First-principles data

B2NP (Pmc2_1)
functional: r²SCAN
maximum distance from P to its first-shell neighbors: 1.954 angstrom

orthorhombic tungsten diphosphide, ε_biax = +1% in the (001) plane
functional: r²SCAN
maximum distance from P to its first-shell neighbors: 2.163 angstrom
out-of-plane strain normal to (001): -0.641 %